Simulation summary

With r2SCAN+rVV10, we obtain for MoCl5 adsorbed on a full inhibitor layer of methanethiol (bound by MeSH + OH* → CH3S* + H2O; 4.5 per nm²), less one molecule per cell, on amorphous Al2O3 with 7.2 OH per 100 Å² of surface (1.11 nm² cell) (remark: one patch of a glass that a learned potential made; the slab has a lower form) a minimum interatomic distance between Cl of the adsorbed molecule and H of the substrate surface of 2.07 Å, a d(Mo_mol···S_inh), shortest of 2.43 Å, a z(Mo, precursor) − z(top heavy atom, undisturbed layer) of 0.1 Å and a net QTAIM (Bader) charge of the adsorbed species of -0.41 e.

With transition-state theory on ωB97M-V//r2SCAN+rVV10, we obtain for the reaction O-SiHCl2* + NH3 → O-SiHCl(NH2)* + HCl (co-reactant's ligand exchange; following O-H* + SiHCl3 → O-SiHCl2* + HCl; the grafted Si is bonded to one O of the surface) on α-cristobalite SiO2(101) with 4.9 single silanols per nm² (1.63 nm² cell) (remark: r2SCAN+rVV10 missed its lab check on barriers; the products lie above the transition state) a log₁₀ of the first-order rate constant for reaction from the adsorbed state, in s⁻¹, at 300 °C of 7.8 and a log₁₀ of the first-order rate constant for reaction from the adsorbed state, in s⁻¹, at 400 °C of 8.5.

With RPBE ΔSCF on r2SCAN+rVV10 geometries, we obtain for a surface Ti atom (bonded to 8 Si, and to O of the adsorbate; level with the adsorbate-free surface's top heavy atom; one of 2 alike) beside intact adsorbed CF3COOH on clean C54-TiSi2(001) (coverage 0.64 per nm²) (remark: its lab check passed, but had no case like this; the thin slab distorts; the surface is metastable, as it has a lower form) a ΔBE(Ti 2p3/2) vs. the substrate peak of 0.52 eV.

Calculations on a Zn atom (bonded to 5 O; 2.29 Å from the defect) at interstitial H (charge +1; as a hydroxyl; nearest metals Zn at 2.3 Å, Ga at 2.5 Å, Zn at 2.6 Å, Ga at 2.7 Å and Zn at 3.4 Å) in amorphous InGaZnO4 with r2SCAN (remark: such values missed their lab check; a learned potential made the glass) yield a zinc-67 quadrupolar coupling C_Q of 13.9 MHz and a quadrupolar asymmetry parameter η_Q of 0.62.

Calculations on Au/TiN(100) (single adatom, bare surface) (unreacted with the surface) with RPBE (remark: the same calculation in r2SCAN+rVV10 missed its lab check) yield an energy gain on adsorption of an isolated atom, E(slab) + E(free atom) − E(adatom/slab) of 2.07 eV.

Calculations on a free-standing (001) film of 2 cation layers cut from polar orthorhombic (Pca21) HfO2 (polar axis c, bare, faces named by its polarization as cut) with r2SCAN on r2SCAN+rVV10 geometries (remark: not checked against measurements) yield a parent bulk phase energy with the monoclinic (P21/c) bulk set to zero of 61.7 meV per cation.

With PBE0-D3(BJ)//ωB97X-D3(BJ), we obtain for the gas-phase dissociative ionization e⁻ + MoOCl(NMe2) → MoOCl⁺ + NMe2 + 2 e⁻ (remark: not checked against measurements; a ground state's spin is unsure) a 0 K thermochemical limit for the reaction of 11.60 eV.

With DD-PBE0 on HSE06 geometries, we obtain for the O-Pt pair (O_{i}–Pt_{Si}) in silicon (charge -1, spin 1/2, about Cs symmetry, nucleus: Si with 4 Si at 2.32 to 2.37 Å, 3.86 Å from the atom with the most spin, mean of 2 alike) (remark: sensitive to the k-mesh) a spin density integrated over the atom's Voronoi cell of 0.023 electrons.

With r2SCAN+rVV10, we obtain for the reaction Ru(EtCp)2 → C14H17Ru* + H* (by C-H scission; Ru(EtCp)2 = bis(ethylcyclopentadienyl)ruthenium) at a full inhibitor layer of pivalic acid (bound by tBuCOOH → C5H9O2* + ½ H2; 3.4 per nm²), less one molecule per cell, on bare Cu(111) (1.48 nm² cell) (remark: not checked against measurements; the inhibitors move aside, over an unknown barrier) a transition-state energy relative to the separated reactants of 0.49 eV, a barrier height measured from the adsorbed state of 1.31 eV, an E_TS(inhibited) − E_TS(uninhibited), each at its best site of 0.53 eV and an adsorbed-product state energy with respect to the isolated reactants of -0.51 eV.

Calculations on a Ti vacancy in anatase titanium dioxide (charge 0, spin 1, about C1 symmetry, nucleus: O with 1 O at 1.21 Å and 2 Ti at 2.47 to 2.69 Å, 1.21 Å from the atom with the most spin) with HSE06 (remark: the state is in doubt) yield a p-projected spin magnetization within the atom's PAW sphere of 0.735 electrons.

With a mean-field microkinetic model on r2SCAN+rVV10//rev-vdW-DF2 (worse than guessing on published processes), we obtain for Ru thermal ALD on Ru(0001) with Ru(Me-amd)2(CO)2 as the precursor and N2O as the co-reactant (doses: 10 Pa for 2 s then 100 Pa for 10 s, with 5 s purges, Me-amd: N,N'-dimethylacetamidinate) (remark: this model missed its lab check; the model has no sink for the precursor's carbon, so any that stays limits growth; no sign that the precursor is stable) a highest temperature of the ALD window, scanned from 50 to 400 °C of 400 °C.

With r2SCAN-D4//ωB97X-D3(BJ), we obtain for the product complex of the gas-phase reaction HfI4 + Si(OCH3)(OSiH3)3 → Hf(OSi(OSiH3)3)I3 + CH3I (singlet; second reactant: a molecular model of a methoxy group; surface modeled: silica) (remark: not checked against measurements) a H(298 K) − ΣH(free reactants, 298 K) of -94.1 kJ/mol.